DFT-r2SCAN run on YFe4Al (space group #216) finished: small-sphere absorption in water over the 400–700 nm range = 17 μm²/μm³, small-sphere absorption in water over the 700–1350 nm range = 5.8 μm²/μm³